| Formula | Symmetry | System | Theory | Result |
|---|---|---|---|---|
| Pb3Mg2S3Se2 | R3m, rhombohedral | - | r2SCAN | mean electron mass 0.31 electron masses |
| Nb2PtNi | I4/mmm | neutral Nb-on-Ni antisite, 36-atom cell, from the pure elements | r2SCAN | defect formation energy 1.17 eV |